First-principles data

PET-OMAD-S (machine-learned potential) predicts that In2ZrC (P63/mmc) (remark: doubtful: it relaxed to a cell whose proportions differ from the given one's by over 8%) has an E_f of 0.68 eV/atom.
DFT (PBEsol) predicts that monoclinic Zn₄PbS₃Se₂ (C2/m) has an E_f of -0.48 eV/atom.
SCAN+rVV10 gives tetragonal barium cadmium oxide Ba₄CdO₅ (I4/m) an E_f of -2.51 eV/atom.
DFT-LDA gives TaPCl (Cm) (remark: doubtful: it includes the strain energy of another functional's geometry) an E_f of -0.76 eV/atom.
hybrid DFT (HSE06) predicts that rock-salt HgS has an E_f of -0.02 eV/atom. In the lab, HgS (α (cinnabar), P3121) shows a formation enthalpy of -58.2 kJ/mol (298 K).
DFT (PBEsol) predicts that rhombohedral Ca-Bi compound Ca₃Bi₂ (R-3c) has an E_f of -0.79 eV/atom. In experiments on Ca3Bi2 (phase not stated), the formation enthalpy is -528 kJ/mol, or -1.094 eV/atom.
SCAN+rVV10 predicts that MnAlGe (I4mm) has an E_f of -0.19 eV/atom.
MS1 gives tetragonal Ba-Li-Y compound BaLi₄Y₄ (I4/mmm) (remark: doubtful: it includes the strain energy of another functional's geometry) an E_f of 0.31 eV/atom.